Computed values

AlCu (#2), +2% uniaxial strain along [001] by r2SCAN+D4 → electronic DOS in a window of about ±0.2 eV centered on the Fermi energy 0.207 states/eV per atom
fluorite-type CoSi2 (Fm-3m), -1% uniaxial strain along [111] by PBE → electronic DOS in a window of about ±0.2 eV centered on the Fermi energy 0.348 states/eV per atom, average Fermi velocity 7.368 10⁵ m/s, E_strained − E_unstrained 1.052 meV atom⁻¹, uniaxial tensile stress (negative in compression) -2.558 GPa